* ZnO:Ca (P63mc, [Ca] = 1.2×10²¹ cm⁻³, 2.78% of Zn sites), periodic dopants in the neutral charge state, lattice vectors of the r2SCAN-relaxed undoped host, spin-orbit effects omitted: TASK on r²SCAN geometries (remark: not checked against measurements) VBM shift upon doping, with host-core alignment -0.003 eV, fraction of spectral weight preserved at the valence band edge 96 %, Ca character at the top of the valence band 0.2 %, dopant-induced CB edge shift (host-core reference) 0.089 eV, unfolded spectral weight of the conduction band minimum 96 %, percentage contribution of calcium to the conduction band minimum (CBM) 0.4 %
* P-4m2 Si3Ge with 7.5×10²⁰ As atoms/cm³ occupying 6.25% of the Ge positions, ordered alloy, periodic dopants in charge state q = 0, undoped lattice parameters from r2SCAN, w/o SOC: TASK on r²SCAN geometries (remark: not checked against measurements) VBM shift upon doping, with host-core alignment -0.064 eV, fraction of spectral weight preserved at the valence band edge 99 %, As character at the top of the valence band 1.5 %, dopant-induced CB edge shift (host-core reference) -0.141 eV, unfolded spectral weight of the conduction band minimum 95 %, percentage contribution of arsenic to the conduction band minimum (CBM) 5.1 %
* C-doped SiGe (F-43m, 6.25% of Si sites substituted, 1.5×10²¹ cm⁻³), ordered alloy, periodic dopants in charge state q = 0, undoped lattice parameters from r2SCAN, w/o SOC: r2SCAN (remark: not checked against measurements) VBM shift upon doping, with host-core alignment -0.014 eV, fraction of spectral weight preserved at the valence band edge 94 %, C character at the top of the valence band 3.0 %, dopant-induced CB edge shift (host-core reference) 0.001 eV, unfolded spectral weight of the conduction band minimum 94 %, percentage contribution of carbon to the conduction band minimum (CBM) 3.9 %
* InGaZnO4 (R3m) with [Sn_Ga] = 7.7×10²⁰ cm⁻³ (6.25% of all Ga sites), ordered uncharged dopants in a crystal with separate gallium and zinc layers, r2SCAN-optimized lattice of the undoped material, spin-orbit effects ignored: TASK on r²SCAN geometries (remark: not checked against measurements) VBM shift upon doping, with host-core alignment -0.020 eV, fraction of spectral weight preserved at the valence band edge 97 %, Sn character at the top of the valence band 0.0 %, dopant-induced CB edge shift (host-core reference) -0.171 eV, unfolded spectral weight of the conduction band minimum 97 %, percentage contribution of tin to the conduction band minimum (CBM) 4.3 %
* Si3Ge (P-4m2) with Al on 1.04% of the Si sites (3.8×10²⁰ cm⁻³), ordered alloy, periodic array of neutral dopants, site beside 2 Si and 2 Ge, at the undoped r2SCAN lattice, site symmetry mm2, no spin-orbit coupling: LAK on r²SCAN geometries (remark: not checked against measurements; another form is close in energy, and other methods may prefer it) VBM shift upon doping, with host-core alignment 0.077 eV, fraction of spectral weight preserved at the valence band edge 94 %, Al character at the top of the valence band 2.1 %, dopant-induced CB edge shift (host-core reference) 0.026 eV, unfolded spectral weight of the conduction band minimum 99 %, percentage contribution of aluminum to the conduction band minimum (CBM) 0.4 %
* P-4m2 Si3Ge with 7.5×10²⁰ Sb atoms/cm³ occupying 6.25% of the Ge positions, ordered alloy, periodic dopants in charge state q = 0, undoped lattice parameters from r2SCAN, w/o SOC: HSE06 on r²SCAN geometries (remark: not checked against measurements) VBM shift upon doping, with host-core alignment -0.042 eV, fraction of spectral weight preserved at the valence band edge 100 %, Sb character at the top of the valence band 2.8 %, dopant-induced CB edge shift (host-core reference) -0.150 eV, unfolded spectral weight of the conduction band minimum 95 %, percentage contribution of antimony to the conduction band minimum (CBM) 6.3 %
* P-4m2 Si3Ge with 7.5×10²⁰ N atoms/cm³ occupying 2.08% of the Si positions, ordered alloy, periodic array of neutral dopants, site beside 4 Si, at the undoped r2SCAN lattice, site symmetry m, no spin-orbit coupling: LAK on r²SCAN geometries (remark: not checked against measurements) VBM shift upon doping, with host-core alignment -0.030 eV, fraction of spectral weight preserved at the valence band edge 88 %, N character at the top of the valence band 2.0 %, VB edge exchange splitting (minority spin minus majority spin) -0.026 eV, dopant-induced CB edge shift (host-core reference) 0.021 eV, unfolded spectral weight of the conduction band minimum 95 %
* GaAs (F-43m) with Ge replacing 3.12% of the Ga atoms (6.9×10²⁰ cm⁻³), periodic dopants in the neutral charge state, lattice vectors of the r2SCAN-relaxed undoped host, spin-orbit effects omitted: r2SCAN (remark: not checked against measurements) VBM shift upon doping, with host-core alignment -0.037 eV, fraction of spectral weight preserved at the valence band edge 100 %, Ge character at the top of the valence band 0.5 %, dopant-induced CB edge shift (host-core reference) -0.208 eV, unfolded spectral weight of the conduction band minimum 68 %, percentage contribution of germanium to the conduction band minimum (CBM) 9.9 %
* Si (Fd-3m) doped with 0.463 at.% substitutional Bi (2.3×10²⁰ cm⁻³), periodic dopants in the neutral charge state, lattice vectors of the r2SCAN-relaxed undoped host, spin-orbit effects omitted: TASK on r²SCAN geometries (remark: not checked against measurements) VBM shift upon doping, with host-core alignment -0.010 eV, fraction of spectral weight preserved at the valence band edge 100 %, Bi character at the top of the valence band 0.8 %, dopant-induced CB edge shift (host-core reference) -0.039 eV, unfolded spectral weight of the conduction band minimum 96 %, percentage contribution of bismuth to the conduction band minimum (CBM) 2.6 %
* Sc-doped InAs (F-43m, 6.25% of In sites substituted, 1.1×10²¹ cm⁻³), periodically repeated neutral impurity, at the pure host's r2SCAN+rVV10 lattice constants, SOC not included: r2SCAN (remark: not checked against measurements) VBM shift upon doping, with host-core alignment -0.147 eV, fraction of spectral weight preserved at the valence band edge 89 %, Sc character at the top of the valence band 6.1 %, dopant-induced CB edge shift (host-core reference) 0.218 eV, unfolded spectral weight of the conduction band minimum 92 %, percentage contribution of scandium to the conduction band minimum (CBM) 1.3 %
* monoclinic β-Ga2O3 (C2/m) with 1.67% of the Ga atoms replaced by Zr (6.3×10²⁰ cm⁻³), periodic supercell, dopant charge state q = 0, site next to 6 O, undoped r2SCAN cell parameters, SOC not included: r2SCAN (remark: not checked against measurements) VBM shift upon doping, with host-core alignment -0.027 eV, fraction of spectral weight preserved at the valence band edge 97 %, Zr character at the top of the valence band 0.0 %, dopant-induced CB edge shift (host-core reference) 0.025 eV, unfolded spectral weight of the conduction band minimum 98 %, percentage contribution of zirconium to the conduction band minimum (CBM) 0.4 %
* GaN:Ge (P63mc, [Ge] = 1.2×10²¹ cm⁻³, 2.78% of Ga sites), periodic dopants in the neutral charge state, lattice vectors of the r2SCAN-relaxed undoped host, spin-orbit effects omitted: HSE06 on r²SCAN geometries (remark: not checked against measurements) VBM shift upon doping, with host-core alignment -0.045 eV, fraction of spectral weight preserved at the valence band edge 97 %, Ge character at the top of the valence band 0.2 %, dopant-induced CB edge shift (host-core reference) -0.217 eV, unfolded spectral weight of the conduction band minimum 99 %, percentage contribution of germanium to the conduction band minimum (CBM) 2.4 %
* InGaZnO4 (R3m) with Mg on 11.1% of the Zn sites (1.4×10²¹ cm⁻³), crystal with Ga and Zn in separate layers, periodic array of neutral dopants, at the undoped r2SCAN lattice, no spin-orbit coupling: TASK on r²SCAN geometries (remark: not checked against measurements) VBM shift upon doping, with host-core alignment -0.066 eV, fraction of spectral weight preserved at the valence band edge 93 %, Mg character at the top of the valence band 0.1 %, dopant-induced CB edge shift (host-core reference) 0.045 eV, unfolded spectral weight of the conduction band minimum 100 %, percentage contribution of magnesium to the conduction band minimum (CBM) 0.3 %
* 2H-MoSe2 (P63/mmc) with V on 3.12% of the Mo sites (5.0×10²⁰ cm⁻³), bulk layered crystal, periodic array of neutral dopants, at the undoped r2SCAN+rVV10 lattice, no spin-orbit coupling: r²SCAN on r²SCAN+rVV10 geometries (remark: not checked against measurements) VBM shift upon doping, with host-core alignment 0.063 eV, fraction of spectral weight preserved at the valence band edge 96 %, V character at the top of the valence band 5.6 %, dopant-induced CB edge shift (host-core reference) 0.029 eV, unfolded spectral weight of the conduction band minimum 99 %, percentage contribution of vanadium to the conduction band minimum (CBM) 1.8 %
* ZnO:Al (P63mc, [Al] = 1.2×10²¹ cm⁻³, 2.78% of Zn sites), periodic dopants in the neutral charge state, lattice vectors of the r2SCAN-relaxed undoped host, spin-orbit effects omitted: LAK on r²SCAN geometries (remark: not checked against measurements) VBM shift upon doping, with host-core alignment -0.036 eV, fraction of spectral weight preserved at the valence band edge 89 %, Al character at the top of the valence band 0.0 %, dopant-induced CB edge shift (host-core reference) -0.042 eV, unfolded spectral weight of the conduction band minimum 100 %, percentage contribution of aluminum to the conduction band minimum (CBM) 1.0 %
* P6_3mc GaN with a substitutional S_N concentration of 9.2×10²⁰ cm⁻³ (2.08% of N sites), periodic dopants in the neutral charge state, lattice vectors of the r2SCAN-relaxed undoped host, spin-orbit effects omitted: r2SCAN (remark: not checked against measurements) VBM shift upon doping, with host-core alignment -0.031 eV, fraction of spectral weight preserved at the valence band edge 98 %, S character at the top of the valence band 1.0 %, dopant-induced CB edge shift (host-core reference) -0.009 eV, unfolded spectral weight of the conduction band minimum 98 %, percentage contribution of sulfur to the conduction band minimum (CBM) 0.7 %